Computed values

Compound & Symmetry & Functional & Formation enthalpy [eV/atom] \\
\hline
Y$_2$GaSiI$_2$ & P3m1 & DFT-r2SCAN & -1.18 \\